With r2SCAN+rVV10, we obtain for Li4Ca3Si2N6 [C2/c, #15] a density ρ of 2.91 g/cc, a signed distance to the hull of all other phases (positive above) of 13 meV atom⁻¹ and a cohesive energy per atom of 4.63 eV/atom. Calculations on a neutral O vacancy in FeGa7(BAs4O16)(AsO4)5 [C2] (O-rich) with r2SCAN+U yield an E_form of 2.5 eV. Calculations on a (201)-oriented surface of La3Tl2 [P4/mbm, #127] with r²SCAN yield a r2SCAN molecular adsorption energy of CH4 of -0.21 eV. With r2SCAN+rVV10, we obtain for NaMgGeSe3 [C2/m, #12] a net magnetic moment μ of 0.0 μB/atom. Calculations on CeFeGe2 [P-1, #2] with r²SCAN yield an average volume per atom of 19 Å^3/atom. Calculations on the (10-1) surface of CuV2O6 [C2/c] (on: cation) with r2SCAN+U yield a cation-site H2O adsorption energy of -1.06 eV, a cation-site NH3 adsorption energy of -1.56 eV and an adsorption energy difference (H2O minus NH3) at a metal or metalloid cation site of 0.49 eV. Calculations on a (110)-oriented surface of CuGaSi2O6 [C2/c, #15] with r²SCAN yield a γ_surf of 0.8 J/m^2. With r2SCAN+rVV10, we obtain for ordered Sn0.5Ge0.5Se [R3m, #160] a density ρ of 5.79 g/cc, a signed distance to the hull of all other phases (positive above) of 64 meV atom⁻¹ and a cohesive energy per atom of 3.53 eV/atom. With r2SCAN+rVV10, we obtain for CaPb2O3 [Pnma, #62] a net magnetic moment μ of 0.0 μB/atom. With r²SCAN, we obtain for KTl3Cr2V2F12 [P-4m2, #115] a max. atomic moment of 3.06 μ_B, a magnetic polarization J of 0.00 T and an energy by which FM order is favored over the best competing order of -30 meV per magnetic atom. With r2SCAN+rVV10, we obtain for Tl4TiO4 [I41/a, #88] an elastic shear modulus of 5.7 GPa and a Young's modulus E of 14.7 GPa. With r2SCAN+rVV10, we obtain for GaCr8Te16 [R-3m] a max. atomic moment of 3.17 μ_B, a magnetic polarization J of 0.00 T, a magnitude of the spin polarisation of the Fermi-level density of states of 0.00 % and an energy by which FM order is favored over the best competing order of -5 meV per magnetic atom. Calculations on a dilute Se impurity in ε1-Cu3Ge [Pmmn, #59] with r²SCAN yield a Ge-site substitutional solution enthalpy of Se of 0.60 eV, an E_sol(Se_Ge) at the solubility limit of 1.22 eV, a misfit volume of substitutional selenium on the germanium sublattice of 4.7 Å3 and a solute–vacancy binding energy of Se substituting for Ge of 0.30 eV. With HSE06, with the vacuum from r2SCAN+rVV10, we obtain for the (001) surface of V2O5·3H2O [C2] a hybrid-functional (HSE06) electron affinity at the most stable facet of 6.36 eV. Calculations on a (101)-oriented surface of ScHf5Pd16Si7 [P4/mmm, #123] with r²SCAN yield a γ_surf of 1.8 J/m^2. With r²SCAN, we obtain for TlGa9(OH)10F20 [P-1, #2] a net magnetic moment μ of 0.0 μB/atom. With r2SCAN+rVV10, we obtain for Zr2FeNiSb2 [I-42d, #122] a net magnetic moment μ of 0.0 μB/atom. With HSE06, we obtain for NiPtP4 [P21/c, #14] a theoretical E_g of 0.3 eV. Calculations on ordered Hf0.5Zr0.5IrSb [P-4m2, #115] with r²SCAN yield a bulk modulus of 166 GPa. With HSE06, we obtain for Si5O(AsO4)6 [R-3, #148] a theoretical E_g of 5.8 eV. With r²SCAN, we obtain for LiPt4Sn7 [P-43m, #215] an elastic shear modulus of 35 GPa and a Young's modulus E of 93 GPa. Calculations on NaSnP [P63mc, #186] with r2SCAN+rVV10 yield an elastic shear modulus of 23 GPa and a Young's modulus E of 57 GPa. Calculations on CeTeBr [Pnma, #62] with r2SCAN+rVV10 yield a weighted surface energy γ̄ (Wulff shape) of 0.31 J/m^2 and a formation energy of a 5 nm nanoparticle of -1.792 eV/atom. Calculations on a (02-21)-oriented surface of TiTa3Re4 [R-3m, #166] with r²SCAN yield a work function Φ of 4.0 eV.